Computed values

compound & symmetry & system & method & remark & result \\
\hline
bare molybdenum (110) substrate & - & band of the skeletal bend at CH bonded to two C and three Mo (the 5th highest in wavenumber of 5 such; one mode per cell) at the reacting site after the step Pt(MeCp)Me3 → Pt(MeCp)Me2* + Me*, supercell cross-section 1.1 nm² & r²SCAN+rVV10 & not checked against measurements; other bonds also changed, which the equation doesn't show; the product may have lower forms & infrared intensity (per cell, field normal to the surface) 0.0 km/mol \\
reaction Rh(C2H4)2(Cp)* → Rh(cyclo[CCHCHCHCH])(C2H4)2* + H* on Rh(211) precovered with 11.2 H per nm² & - & cell cross-section 1.78 nm^2 & harmonic transition-state theory on RPBE//rev-vdW-DF2 & an adsorbate's ring lies on the surface, and has nearly left its metal; an adsorbed state may be short-lived; may be too fast, as any rise to the separated fragments isn't counted; the reactant is unbound in this method, so this means little & log10 of the forward rate constant in s⁻¹ (200 °C) 4.8; log10 of the forward rate constant in s⁻¹ (300 °C) 6.2; log10 of the forward rate constant in s⁻¹ (400 °C) 7.2 \\
P21/c monoclinic HfO$_2$ in which N occupies 3.12% and H occupies 3.12% of the anion sites & - & Hf$_{32}$O$_{60}$N$_2$H$_2$ periodic cell, no epitaxial constraint, relaxed lattice & LDA & not checked against measurements & energy relative to the polar Pca21 phase -65.6 meV per formula unit \\
dissociation of adsorbed SiH$_2$I$_2$ into adsorbed SiH$_2$I and I on Co/Si-terminated CoSi(100) with 20.5 preadsorbed Co atoms per nm² & - & cell cross-section 1.17 nm^2 & RPBE//rev-vdW-DF2 & an adsorbed state may be short-lived; it may split as it lands; further bonds break past the saddle & activation barrier from the adsorbed reactant 0.19 eV \\
amorphous HfO$_2$ with a surface OH density of 6.7 nm⁻² & - & gain peak (mostly the O-H stretch of hydrogen-bonded OH bonded to two Hf; the lower in wavenumber of 2 such) in the infrared difference spectrum (after less before, reacting groups only, field normal to the surface, 20 cm-1 line width) of the step O-H* + MoO2Cl2 → O-MoO2Cl* + HCl, supercell cross-section 1.2 nm² & r²SCAN+rVV10 & not checked against measurements; one small patch, and a learned potential made the glass; the product may have lower forms & infrared intensity gained (per cell, as that of one line of the same height) 81 km/mol \\
P6₃mc phase of InN with 2.78% of its nitrogen atoms replaced by selenium (8.9×10²⁰ cm⁻³) & - & neutral dopants in a periodic supercell, undoped r2SCAN lattice parameters, without SOC & HSE06 on r²SCAN geometries & not checked against measurements & dopant scattering potential for electrons (rms matrix element times cell volume, between states 0.55 Å⁻¹ apart and 1.44 eV from the band edge) 40 eV Å³ \\
unsupported 6-cation-layer (100) slab cleaved from ferroelectric o-ZrO$_2$ (Pca21) & - & polarization along c, 1×2 supercell of 51 Å², unpassivated, 1 Y on Zr sites plus 1 H_i, dopants in the first subsurface cation layer & PBEsol on r²SCAN+rVV10 geometries & not checked against measurements; the doped film is only metastable; includes a move of the H to the surface & solution energy (taking up bixbyite Y2O3 and H2O and giving off monoclinic ZrO2) -0.787 eV per Y; change on doping in the vacuum-level step (face near the dopants minus far face) -1.33 eV \\
bare W(110) slab & - & C atom (bonded to H, 2 C and Ru, and to W of the surface; one of 2 alike) of intact adsorbed RuCp2, adsorbed at a surface density of 0.88 × 10¹⁴ per cm² & r²SCAN+rVV10 & partly dissociated, with a bond stretched by over 18% & bond length C-H 1.09 Å; shortest bond length C-C 1.52 Å; longest bond length C-C 1.57 Å; bond length C-Ru 2.25 Å; bond length C-W (to the surface) 2.36 Å; height above the adsorbate-free surface's top heavy atom 2.3 Å \\
a-InGaZnO (In:Ga:Zn = 1:3:6) & - & O atom (bonded to 2 Ga and 1 Zn; 3.14 Å from the defect) at interstitial H (charge +1; as a hydroxyl; nearest metals Ga at 2.4 Å, Ga at 2.5 Å, Zn at 2.8 Å, In at 3.4 Å and Zn at 3.5 Å) & r2SCAN & such values missed their lab check; a learned potential made the glass & quadrupole coupling C_Q of ¹⁷O 4.70 MHz; field-gradient asymmetry η 0.64 \\
V_Ga near the interface of SiO$_2$ on polar Al$_{0.25}$Ga$_{0.75}$N surfaces & - & 5.8 Å into the Al0.25Ga0.75N from interface 1, the metal face, (0001), of Al0.25Ga0.75N against SiO2, at a site bonded to 4 N, Fermi level at the VBM of Al0.25Ga0.75N, against α-Ga & r2SCAN & one site in one model; the defect moves or rebonds away from this site; includes a wider rearrangement of the stack; not converged with the cell's size; an unsure charge correction; not checked against measurements & formation energy (charge +3) 6.63 eV \\
polar orthorhombic (Pca21) Hf0.5Zr0.5O2 with Sc on 6.25% of the cation sites and H on 3.12% of the anion sites & - & stress-free, one quasi-random Hf15Zr15Sc2O62H2 cell & r2SCAN & not checked against measurements & Hill bulk modulus 210 GPa; Hill shear modulus 108 GPa \\
a-InGaZnO (In:Ga:Zn = 4:1:1) & - & O atom (bonded to 3 In and 1 Ga; 3.56 Å from the defect) at interstitial H (charge +1; as a hydroxyl; nearest metals In at 2.5 Å, In at 2.5 Å, In at 2.8 Å, In at 3.0 Å and In at 3.3 Å) & LAK on r²SCAN geometries & such values missed their lab check; a learned potential made the glass & quadrupole coupling C_Q of ¹⁷O -2.71 MHz \\
the aqueous cleavage of the Si-Ge bond of SiH2(OH)-Ge(SiH3)3 (a cluster model of SiGe) by F⁻ & - & 3 further explicit waters, etchant at 1 mol/L, associative path & ωB97M-V/C-PCM//B3LYP-D4 & this method missed its lab check & Gibbs energy of the reactant complex relative to the separated reactants (25 °C) 22.5 kJ/mol; Gibbs energy of the first transition state relative to the separated reactants (Si-F forms, 25 °C) 33.4 kJ/mol; Gibbs energy of the third transition state relative to the separated reactants (H transfer, 25 °C) 11.7 kJ/mol; Gibbs energy of the product complex relative to the separated reactants (25 °C) -41.3 kJ/mol \\
rutile tin dioxide & P4$_2$/mnm, tetragonal & Cr at the Sn position (CrSn), charge 0, spin 1, about D2h symmetry, nucleus: Cr with 6 O at 1.93 to 1.96 Å, part of the defect and with the most spin & HSE06 & - & net spin on the atom (in its Voronoi cell) 2.049 electrons; net s spin on the atom (in its PAW sphere) 0.020 electrons; net p spin on the atom (in its PAW sphere) 0.023 electrons; net d spin on the atom (in its PAW sphere) 2.026 electrons \\
bare, distorted (100) surface of cubic TaN & - & C atom (bonded to 3 H and N; one of 10 alike) of intact adsorbed Ta(NMe2)5, adsorbed at a surface density of 0.65 × 10¹⁴ per cm² & r²SCAN ΔSCF on r²SCAN+rVV10 geometries & its lab check passed, but had no case like this; the thin slab distorts; the surface is metastable, as it has a lower form; partly dissociated, with a bond stretched by over 18%; the slab is probably too thin, so it may be 0.4 eV off & core-level C 1s binding energy (from the Fermi level, calibrated to one measured line) 286.12 eV \\
(100) germanium with a 2×1 dimer reconstruction and every dimer atom singly H-terminated & - & etch step (*Ge)2Ge(OH)2 + HF(g) → (*Ge)GeF(OH)2 + *GeH (HF breaking the Ge-Ge back bond; once the site has reacted with 1 H2O), supercell cross-section 1.28 nm² & r²SCAN+rVV10 & - & length of the new Ge-F bond in the product 1.78 Å; length of the new Ge-H bond in the product 1.54 Å \\